Calculations on orthorhombic Na$_{4}$AgVCl$_{8}$ [Cmmm] with r2SCAN+U+rVV10 shifted to the HSE06 gap yield a calculated energy difference ΔE (absorption onset minus band gap) of 0.04 eV, an energy at which direct absorption first reaches 10 per micrometre of 2.35 eV, a coefficient of direct absorption for 589 nm light of 0.00 per μm and an ideal solar cell efficiency η (thickness L = 0.5 μm, direct absorption) of 10.7 %.
With r2SCAN+rVV10 shifted to the HSE06 gap, we obtain for trigonal Cs$_{3}$Hg$_{2}$CdCl$_{9}$ [P$\bar{3}$m1] a calculated energy difference ΔE (absorption onset minus band gap) of 1.18 eV, an energy at which direct absorption first reaches 10 per micrometre of 4.23 eV, a coefficient of direct absorption for 589 nm light of 0.36 per μm and an ideal solar cell efficiency η (thickness L = 0.5 μm, direct absorption) of 9.5 %.
Calculations on rhombohedral YGaSe$_{2}$ [R$\bar{3}$m] with r2SCAN+rVV10 shifted to the HSE06 gap yield a calculated energy difference ΔE (absorption onset minus band gap) of 1.43 eV, an energy at which direct absorption first reaches 10 per micrometre of 3.05 eV, a coefficient of direct absorption for 589 nm light of 0.18 per μm and an ideal solar cell efficiency η (thickness L = 0.5 μm, direct absorption) of 5.0 %.
With r2SCAN+rVV10 shifted to the HSE06 gap, we obtain for orthorhombic Ba$_{2}$CeInS$_{5}$ [Cmc2$_{1}$] a calculated energy difference ΔE (absorption onset minus band gap) of 0.07 eV, an energy at which direct absorption first reaches 10 per micrometre of 5.06 eV, a coefficient of direct absorption for 589 nm light of 0.00 per μm and an ideal solar cell efficiency η (thickness L = 0.5 μm, direct absorption) of 10.4 %.
Calculations on monoclinic Rb$_{3}$ScSb$_{2}$Te$_{6}$ [C2/m] with r2SCAN+rVV10 shifted to the HSE06 gap yield a calculated energy difference ΔE (absorption onset minus band gap) of 0.11 eV, an energy at which direct absorption first reaches 10 per micrometre of 1.84 eV, a coefficient of direct absorption for 589 nm light of 35 per μm and an ideal solar cell efficiency η (thickness L = 0.5 μm, direct absorption) of 24.7 %.
Calculations on orthorhombic K$_{2}$S$_{3}$ (potassium trisulfide) [Cmc2$_{1}$] with r2SCAN+rVV10 shifted to the HSE06 gap yield a calculated energy difference ΔE (absorption onset minus band gap) of 0.16 eV, an energy at which direct absorption first reaches 10 per micrometre of 3.47 eV, a coefficient of direct absorption for 589 nm light of 0.00 per μm and an ideal solar cell efficiency η (thickness L = 0.5 μm, direct absorption) of 11.1 %.
With r2SCAN shifted to the HSE06 gap, we obtain for monoclinic Gd$_{4}$ZrO$_{4}$Se$_{4}$ [C2/m] a calculated energy difference ΔE (absorption onset minus band gap) of 0.10 eV, an energy at which direct absorption first reaches 10 per micrometre of 2.17 eV, a coefficient of direct absorption for 589 nm light of 7.0 per μm and an ideal solar cell efficiency η (thickness L = 0.5 μm, direct absorption) of 23.5 %.
Calculations on triclinic MnF$_{6}$ [P$\bar{1}$] with r2SCAN+U+rVV10 shifted to the HSE06 gap yield a calculated energy difference ΔE (absorption onset minus band gap) of 0.25 eV, an energy at which direct absorption first reaches 10 per micrometre of 2.33 eV, a coefficient of direct absorption for 589 nm light of 0.00 per μm and an ideal solar cell efficiency η (thickness L = 0.5 μm, direct absorption) of 16.1 %.
Calculations on monoclinic Cs$_{3}$Ce$_{2}$AgS$_{6}$ [C2/m] with r2SCAN+rVV10 shifted to the HSE06 gap yield a calculated energy difference ΔE (absorption onset minus band gap) of 0.07 eV, an energy at which direct absorption first reaches 10 per micrometre of 2.00 eV, a coefficient of direct absorption for 589 nm light of 17 per μm and an ideal solar cell efficiency η (thickness L = 0.5 μm, direct absorption) of 24.5 %.
With r2SCAN+rVV10 shifted to the HSE06 gap, we obtain for La2SnI8 [C2/m] a calculated energy difference ΔE (absorption onset minus band gap) of 0.39 eV, an energy at which direct absorption first reaches 10 per micrometre of 2.98 eV, a coefficient of direct absorption for 589 nm light of 0.00 per μm and an ideal solar cell efficiency η (thickness L = 0.5 μm, direct absorption) of 6.6 %.
Calculations on orthorhombic CmCoH$_{4}$ [Cmcm] with r2SCAN shifted to the HSE06 gap yield a calculated energy difference ΔE (absorption onset minus band gap) of 0.40 eV, an energy at which direct absorption first reaches 10 per micrometre of 2.37 eV, a coefficient of direct absorption for 589 nm light of 3.9 per μm and an ideal solar cell efficiency η (thickness L = 0.5 μm, direct absorption) of 20.6 %.
Calculations on hexagonal BaO (barium oxide) [P6$_{3}$/m] with r2SCAN+rVV10 shifted to the HSE06 gap yield a calculated energy difference ΔE (absorption onset minus band gap) of 1.11 eV, an energy at which direct absorption first reaches 10 per micrometre of 4.16 eV, a coefficient of direct absorption for 589 nm light of 0.00 per μm and an ideal solar cell efficiency η (thickness L = 0.5 μm, direct absorption) of 1.1 %.